First-principles data

Q: What does MACE-MPA-0 (machine-learned potential) give for the (001) facet of C49 HfSi<sub>2</sub> [No. 63] (t<sub>film</sub> = 9.1 Å)?
A: The surface formation energy is 1.84 J m-2.